Crystal; Symmetry; Case; Method; Remark; Result; experimental value
Na3LiSr2O4; Cm; +2% biaxial strain in the (100) plane, other dimensions held; GGA-PBEsol; without LO-TO splitting; maximum zone-center phonon frequency (no LO-TO splitting) 451 cm-1; -
K₂Mg₂Si₂O₇; P-31m, no. 162; pressurized to 1.5 GPa; SCAN; -; calculated lowest direct band-gap energy E_dir 6.207 eV; -
HfTiB₄; P6/mmm, no. 191; (1,1) superlattice; DFT-LDA; doubtful: the average over energy may be far from the value at the Fermi level itself, and can even change the other way; density of states within about 0.4 eV of the Fermi energy 0.122 states/eV per atom; -
TlAlCl₂F₄; C2/m, no. 12; -; GGA-PBEsol; -; formation energy -2.14 eV per atom; -
PdAg₂I₆; P-31m, no. 162; -; r2SCAN+rVV10; doubtful: it includes the strain energy of another functional's geometry; formation energy -0.42 eV per atom; -
MgCd₅; P-62m, no. 189; -; GGA-PBEsol; -; "density of states within about 0.2 eV of the Fermi energy 0.263 states/eV per atom; Drude plasma energy ħω_p averaged over directions 6.641 eV; basal-plane Drude plasma energy ħω_p 5.943 eV; bare c-axis plasma frequency ω_p,c 7.854 eV; direction-averaged resistivity scaling figure of merit (ρ_0λ) 13.37 10⁻¹⁶ Ω m²; basal-plane ρλ 15.69 10⁻¹⁶ Ω m²"; -
Al₂InGa; P4/mmm, no. 123; -; r²SCAN; doubtful: the k-mesh, or the interpolation on it, may be too coarse; "a-axis lattice constant 3.010 angstrom; unit-cell parameter c 8.340 angstrom"; -
AuPd₂Zn; I4/mmm, no. 139; -; r2SCAN+rVV10+SOC; -; volume per atom 15.0 A^3/atom; -
Sr₂Sc₂O₅; C2/m, no. 12; -; MS-PBEl; doubtful: it includes the strain energy of another functional's geometry; formation energy -3.11 eV per atom; -
Fe3Al; Fm-3m; -1% biaxial strain in the (001) plane; r²SCAN; without LO-TO splitting; maximum zone-center phonon frequency (no LO-TO splitting) 361 cm-1; -
MgS₂; R-3m, no. 166; -; r²SCAN; -; largest normal-mode wavenumber at the simulation cell's Brillouin-zone center 522.3 cm-1; -
LaRhPoO₆; P312, no. 149; -; PET-MAD-S 1.6 (machine-learned potential); -; "shear modulus (VRH average) 46.24 GPa; polycrystalline Young's modulus (Hill) 123.7 GPa; second-order elastic constant C11 221.5 GPa; second-order elastic constant C12 127.2 GPa; second-order elastic constant C13 91.47 GPa; second-order elastic constant C33 136.5 GPa"; -
SnGeAs2; I-42d; -; PET-OMAD-S (machine-learned potential); doubtful: it relaxed to a cell whose proportions differ from the given one's by over 8%; "second-order elastic constant C11 95.89 GPa; second-order elastic constant C12 64.07 GPa; second-order elastic constant C13 19.81 GPa; second-order elastic constant C33 36.79 GPa; second-order elastic constant C44 6.02 GPa"; -
Cs₃Rb₂LiSb₂; R-3m, no. 166; -; GGA-PBEsol; -; bulk modulus K 12 GPa; -
Be₃ZnSeTe₃; Pm, no. 6; biaxially strained by -1% in the (100) plane; HSE; -; min. optical phonon freq. at Γ (imag. as negative) 57.51 cm-1; -
PoO₂; Fm-3m, no. 225; biaxially strained by +3% in the (001) plane, cell otherwise fixed; PET-MAD-S 1.6+D3(BJ) (machine-learned potential); -; min. optical phonon freq. at Γ (imag. as negative) -128.7 cm-1; -
Y₂Sc₆C; Fm-3m, no. 225; -; SevenNet-0 (machine-learned potential); -; "shear modulus (VRH average) 11.62 GPa; polycrystalline Young's modulus (Hill) 32.50 GPa; second-order elastic constant C11 67.56 GPa; second-order elastic constant C12 46.55 GPa; second-order elastic constant C44 12.43 GPa; Poisson's ratio (Voigt–Reuss–Hill average) 0.399"; -
ScPd4InGa2; P4/mmm; -; MACE-MPA-0 (machine-learned potential); -; volume per atom 16.5 A^3/atom; -
BeHg₂Te₃; P3m1, no. 156; -; PET-MAD-S 1.6 (machine-learned potential); -; volume per atom 31.1 A^3/atom; -
TaRhCoZn; I-4m2, no. 119; pressurized to 10 GPa; optB86b-vdW; -; volume per atom 13.1 A^3/atom; -
La2Ir2Ag; Immm; -; vdW-DF-cx; -; calculated band gap E_g 0.00 eV; -
NaSr2TlCl6; R3; -; DD-r2SCANH; -; calculated lowest direct band-gap energy E_dir 7.084 eV; -
CdHg2S2Se; R3m; -; M06-SX; -; calculated band gap E_g 0.77 eV; -
CaCd₃; Pm-3m, no. 221; -; r²SCAN; -; formation energy -0.23 eV per atom; CaCd3 (phase not stated): formation enthalpy = -30 kcal/mol (298 K)
Ni₂Te; Cmcm, no. 63; biaxially strained by +1.5% in the (010) plane; HSE12; -; calculated band gap E_g 0.00 eV; -
Ba₃In₂As₄; C2/m, no. 12; -; r²SCAN; -; "min. optical phonon freq. at Γ (imag. as negative) 46.61 cm-1; average lattice thermal conductivity at 300 K 1.378 W/(m K); average κ_L at 300 K (isotopically pure) 1.380 W/(m K)"; -
CaYRh₂; Fm-3m, no. 225; -; HSE; -; volume per atom 19.6 A^3/atom; -
WPd₂; I4/mmm, no. 139; -; GGA-PBEsol; without LO-TO splitting; maximum zone-center phonon frequency (no LO-TO splitting) 219 cm-1; -
LaCo₂SiAs; I4mm, no. 107; -; GGA-PBEsol; -; "isotropic aggregate V_S 3.139 km s⁻¹; elastic Debye temperature θ_D 412.1 K"; -
Sr3Lu4O9; R32; -; r²SCAN; -; volume per atom 15.3 A^3/atom; -
Cd₄HgSe₅; R3m, no. 160; -; HSE; -; formation energy -0.68 eV per atom; -
LiCaAs; P6₃/mmc, no. 194; -; GGA-PBEsol; -; calculated band gap E_g 0.78 eV; -